1. triclinic ordered Hf0.25Zr0.75O2 (P1): HSE06@PBE calculated Eg^dir 5.656 eV
2. tetragonal ordered Ca0.5Sr0.5O2 (I422), +3% strain along [001], no Poisson relaxation: HSE06@PBE calculated Eg^dir 4.895 eV